Computed values

CuMoO₄ (cupric molybdate) in No. 15 | DFT-LDA | N(E) within ~0.4 eV of E_F: 0.571 states/eV per atom | DOS spin polarization near E_F: -7.83 % | maximum local spin moment: 0.156 Bohr magnetons